At the PBEsol level, SiO2 (space group C2/c) (-1.6% uniaxial strain along [001]) shows a longest Si–neighbour distance in the first coordination sphere of 1.623 angstrom.
At the PBEsol level, SiC (space group #25) shows a longest Si–neighbour distance in the first coordination sphere of 2.463 angstrom.
According to PBEsol, GeSi2O6 (space group #21) (under an applied pressure of 6 GPa) has a longest Si–neighbour distance in the first coordination sphere of 1.607 angstrom and a volume change of -4.835 %.
At the PBEsol level, Co2PtNiSi4 (space group #6) (-1% equibiaxial strain in (010)) shows a longest Si–neighbour distance in the first coordination sphere of 2.701 angstrom and a strain component in the direction normal to (010) of 1.403 %.
According to r²SCAN, SiGe5P8 (space group Pm) (at 4 GPa) has a longest Si–neighbour distance in the first coordination sphere of 2.264 angstrom and a volume change of -5.847 %.
According to PBEsol, ordered Hf0.25Ti0.75Si2 (space group #38) (-1% equibiaxial strain in (100)) has a longest Si–neighbour distance in the first coordination sphere of 3.100 angstrom and a strain component in the direction normal to (100) of 0.580 %.
At the PBEsol level, ordered Ti0.75Zr0.25Si (space group #47) (+1.6% equibiaxial strain in (010)) shows a longest Si–neighbour distance in the first coordination sphere of 2.896 angstrom and a strain component in the direction normal to (010) of -2.156 %.
At the r²SCAN level, ordered Sn0.5Si0.5O2 (space group #4) (under uniaxial strain of +2.4% in the [100] direction) shows a longest Si–neighbour distance in the first coordination sphere of 1.634 angstrom and a strain averaged over the two transverse directions of -0.341 %.
At the PBE level, ZrTaSiGe (space group Pmm2) (at 4 GPa) shows a longest Si–neighbour distance in the first coordination sphere of 3.183 angstrom and a volume change of -2.887 %.
According to PBEsol, SnSiGe2 (space group Fmm2) (+2% biaxial strain in the (001) plane) has a longest Si–neighbour distance in the first coordination sphere of 2.580 angstrom and a strain component in the direction normal to (001) of -1.758 %.
At the PBEsol level, TiNbSi2 (space group #71) (+0.5% equibiaxial strain in (001)) shows a longest Si–neighbour distance in the first coordination sphere of 2.944 angstrom and a strain component in the direction normal to (001) of -0.503 %.
At the PBEsol level, ordered PtGe0.5Si0.5 (space group #26) (+2% equibiaxial strain in (001)) shows a longest Si–neighbour distance in the first coordination sphere of 2.974 angstrom and a strain component in the direction normal to (001) of -1.894 %.
At the PBEsol level, Pt4Ni2Ge2Si (space group #38) shows a longest Si–neighbour distance in the first coordination sphere of 2.482 angstrom.
According to LDA, ordered Ge0.25Si0.75O2 (space group #5) (+1% equibiaxial strain in (100)) has a longest Si–neighbour distance in the first coordination sphere of 1.619 angstrom and a strain component in the direction normal to (100) of -0.060 %.
According to PBE, ordered NiGe0.5Si0.5 (space group #31) (under uniaxial strain of +3% in the [100] direction) has a longest Si–neighbour distance in the first coordination sphere of 2.437 angstrom and a strain averaged over the two transverse directions of -1.185 %.
According to PBEsol, TiSi (space group #65) (-1.6% equibiaxial strain in (010)) has a longest Si–neighbour distance in the first coordination sphere of 2.808 angstrom and a strain component in the direction normal to (010) of 2.376 %.
According to PBE, ordered Ge0.5Si0.5O2 (space group #65) (under an applied pressure of 6 GPa) has a longest Si–neighbour distance in the first coordination sphere of 1.801 angstrom and a volume change of -2.414 %.